Simulation summary

G0W0 from r²SCAN gives tetragonal vanadyl arsenate (VO(AsO4)) [P4/n] a least direct gap by G0W0 from r2SCAN of 4.19 eV and an excess of the least direct gap over the band gap by G0W0 from r2SCAN of 0.09 eV.
G0W0 from r²SCAN gives Ga3AlSe4 [P3m1] (start: r²SCAN) a least direct gap by G0W0 from r2SCAN of 2.24 eV and an excess of the least direct gap over the band gap by G0W0 from r2SCAN of 0.05 eV.
G0W0 from r²SCAN predicts that Rb2AgScF6 [R-3] (start: r²SCAN) has a least direct gap by G0W0 from r2SCAN of 7.12 eV and an excess of the least direct gap over the band gap by G0W0 from r2SCAN of 0.25 eV.
G0W0 from r²SCAN predicts that LiZn2BO4 [Pmc21] has a least direct gap by G0W0 from r2SCAN of 5.87 eV and an excess of the least direct gap over the band gap by G0W0 from r2SCAN of 0.18 eV.
G0W0 from r²SCAN gives monoclinic BeB2S4 [Pc] a least direct gap by G0W0 from r2SCAN of 4.45 eV and an excess of the least direct gap over the band gap by G0W0 from r2SCAN of 0.20 eV.
G0W0 from r²SCAN gives hexagonal NaBeAs [P63/mmc] a least direct gap by G0W0 from r2SCAN of 2.68 eV and an excess of the least direct gap over the band gap by G0W0 from r2SCAN of 0.22 eV.
G0W0 from r²SCAN predicts that orthorhombic RbAuP [Cmce] (start: r²SCAN) has a least direct gap by G0W0 from r2SCAN of 2.01 eV and an excess of the least direct gap over the band gap by G0W0 from r2SCAN of 0.43 eV.
G0W0 from r²SCAN predicts that tetragonal BaLa2ZnO5 [I4/mcm] has a least direct gap by G0W0 from r2SCAN of 5.62 eV and an excess of the least direct gap over the band gap by G0W0 from r2SCAN of 0.25 eV.
G0W0 from r²SCAN predicts that tetragonal Cs2NaSbSe4 [I-42m] has a least direct gap by G0W0 from r2SCAN of 3.39 eV and an excess of the least direct gap over the band gap by G0W0 from r2SCAN of 0.01 eV.
G0W0 from r²SCAN predicts that monoclinic SrBrO2(ClO2) [Cm] has a least direct gap by G0W0 from r2SCAN of 4.65 eV and an excess of the least direct gap over the band gap by G0W0 from r2SCAN of 0.08 eV.
G0W0 from r²SCAN predicts that orthorhombic LiSrAs [Pnma] (start: r²SCAN) has a least direct gap by G0W0 from r2SCAN of 2.16 eV and an excess of the least direct gap over the band gap by G0W0 from r2SCAN of 0.00 eV.
G0W0 from r²SCAN gives monoclinic yttrium oxyorthogermanate (Y2GeO5) [C2/c] a least direct gap by G0W0 from r2SCAN of 6.60 eV and an excess of the least direct gap over the band gap by G0W0 from r2SCAN of 0.00 eV.